- otherwise uncovered Si(001)-2×1 surface, one Ge atom buried just below the reacting site, reaction SiH2* → SiH* + H* (decomposition of an adsorbed fragment; the group's H moves to a surface Si atom that is bonded to its site) bridging neighbouring atoms of two dimers in one row (Si and Si), 2.36 nm² cell: r²SCAN+rVV10 TS distance between the H and Si atoms that become bonded 1.67 angstrom, TS bond length of the Si–H bond that is cleaved 1.86 angstrom, minimum possible magnitude of the imaginary frequency at the saddle point 296 cm⁻¹